| Formula | Space group | Case | Theory | Remark | Substitution energy [eV] |
|---|---|---|---|---|---|
| L10 FeNi | P4/mmm, No. 123 | In on the Fe site (InFe), 1 in 16 | r2SCAN meta-GGA | - | 0.78 |
| trigonal Hg2Se3Zn | P3m1, No. 156 | Cl on the Se site (ClSe) (next to 4 Hg), 1 in 12 | SG4 | doubtful | 0.08 |
| hexagonal Ca6NiSb2 | P-62m, No. 189 | Pb on the Sb site (PbSb), 1 in 12 | SOGGA | doubtful: it includes the strain energy of another functional's geometry | 1.24 |
| tetragonal PdRuSi2Y | I-4m2, No. 119 | Zn on the Si site (ZnSi), 1 in 10 | PET-MAD-S 1.6 (machine-learned potential) | - | 1.25 |